First-principles data

[PET-MAD (a learned potential)] oxygen migration via Si³⁺–Si³⁺–O in model B of the Si(001)/SiO₂ interface (entry 1, d(Si–Si) = 2.26 Å, ∠Si–O–Si = 123°): hop reaction energy (EFS − EIS) = 6.09 eV, diffusion barrier = 6.09 eV